gallium mononitride, pair made of a Mn dopant on a Ga site and a Sn dopant on a Ga site (Mn_Ga–Sn_Ga), charge +1, spin 2, about C1 symmetry, nucleus: Ga with 4 N at 1.94 to 1.95 Å, 3.18 Å from the atom with the most spin by PBEsol on HSE06 geometries (remark: the sign means little, as η is near 1) -> e²qQ/h for ⁶⁹Ga -4.27 MHz